Calculated properties

r²SCAN+rVV10 gives 57.3SnO2-24.7Ga2O3-8.7Al2O3-9.3ZnO glass (mol%) (remark: a learned potential made the glass) a harmonic specific heat at 500 K of 0.527 J/(g K) and a harmonic specific heat at 600 K of 0.547 J/(g K).
r²SCAN+rVV10 gives glassy (SnO2)0.548(ZnO)0.376(In2O3)0.075 (remark: a learned potential made the glass) a harmonic specific heat at 100 K of 0.175 J/(g K), a harmonic specific heat at 150 K of 0.257 J/(g K), a harmonic specific heat at 200 K of 0.319 J/(g K), a harmonic specific heat at 250 K of 0.365 J/(g K), a harmonic specific heat at 300 K of 0.399 J/(g K) and a harmonic specific heat at 400 K of 0.441 J/(g K).
r2SCAN predicts that melt-quenched amorphous Ni82La12P6 (at.%) (remark: a learned potential made the glass) has a harmonic specific heat at 500 K of 0.364 J/(g K) and a harmonic specific heat at 600 K of 0.367 J/(g K).
r²SCAN+rVV10 gives amorphous Sb32Ag5Se63 (remark: a learned potential made the glass) a harmonic specific heat at 100 K of 0.205 J/(g K), a harmonic specific heat at 150 K of 0.233 J/(g K), a harmonic specific heat at 200 K of 0.246 J/(g K), a harmonic specific heat at 250 K of 0.252 J/(g K), a harmonic specific heat at 300 K of 0.256 J/(g K) and a harmonic specific heat at 400 K of 0.260 J/(g K).
r²SCAN+rVV10 predicts that glassy (ZnO)0.646(GeO2)0.312(In2O3)0.042 (remark: a learned potential made the glass) has a harmonic specific heat at 100 K of 0.226 J/(g K), a harmonic specific heat at 150 K of 0.318 J/(g K), a harmonic specific heat at 200 K of 0.389 J/(g K), a harmonic specific heat at 250 K of 0.442 J/(g K), a harmonic specific heat at 300 K of 0.481 J/(g K) and a harmonic specific heat at 400 K of 0.532 J/(g K).
r2SCAN predicts that melt-quenched amorphous Fe65B22P13 (at.%) (remark: a learned potential made the glass) has a harmonic specific heat at 500 K of 0.544 J/(g K) and a harmonic specific heat at 600 K of 0.555 J/(g K).
r2SCAN predicts that melt-quenched amorphous Fe85P15 (at.%) (remark: a learned potential made the glass) has a harmonic specific heat at 500 K of 0.463 J/(g K) and a harmonic specific heat at 600 K of 0.468 J/(g K).
r²SCAN+rVV10 gives glassy Ge13Se56S31 (at.%) (remark: a learned potential made the glass) a harmonic specific heat at 500 K of 0.380 J/(g K) and a harmonic specific heat at 600 K of 0.384 J/(g K).